{"compound": "Si dangling bond (backed by three C) with added SH near the interface of SiO2 on the polar faces of 4H-SiC", "system": "0.8 Å into the 4H-SiC from interface 1, the Si face, (0001), of 4H-SiC against SiO2", "method": "HSE06 hybrid DFT", "remark": "one site in one model; a lower structure may be missing; the passivant also bonds to other atoms; this method missed its lab check", "(+1/0) charge transition level above the VBM of 4H-SiC [eV]": 0.20}